Computed values

LAK on r²SCAN geometries run on amorphous InGaZnO4 (a-InGaZnO4), Zn atom (neighbours O at 1.81, 1.82 and 2.05 Å; nearest metal Ga at 2.94 Å; 2.38 Å from the defect) at an O vacancy (charge +1; the missing O was bonded to 2 Ga and 1 Zn; nearest metals Ga at 1.8 Å, Ga at 1.8 Å, Zn at 2.4 Å, Ga at 3.9 Å and In at 3.9 Å) (remark: not checked against measurements; a learned potential made the glass; the isotropic part lacks core polarization; this form is never the stable one in HSE06) finished: ⁶⁷Zn Fermi contact coupling constant = -11.4 MHz, principal value of A(⁶⁷Zn) with the smallest magnitude = -8.2 MHz, zinc-67 principal hyperfine parameter A of intermediate magnitude = -11.7 MHz, principal ⁶⁷Zn hyperfine coupling constant of largest magnitude = -14.3 MHz